amorphous MoO3 (a proxy for native Mo oxide) versus amorphous SiO2 at OH coverages of 4.1 and 4.1 nm⁻² respectively, initial uptake of Mo(CO)6 with no inhibitor, precursor supplied at 10 Pa; transition-state theory on HSE06-D3(BJ)//r²SCAN+rVV10 (no better than guessing on published processes) (remark: r2SCAN+rVV10 missed its lab check on sticking probabilities; first steps on ideal surfaces, not a film's selectivity; one patch of a glass that a learned potential made; the slab has a lower form; this approach missed its lab check on selectivity; uptake on oxidised Mo is rough); log10(rate on oxidised Mo / rate on SiO2) at 150 °C -6.9; log10(rate on oxidised Mo / rate on SiO2) at 250 °C -5.6; log10(rate on oxidised Mo / rate on SiO2) at 350 °C -4.6